First-principles data

Formula, Symmetry, Method, Bulk modulus [GPa]
orthorhombic LiN₃Si₂, Cmc2₁, r²SCAN+rVV10, 171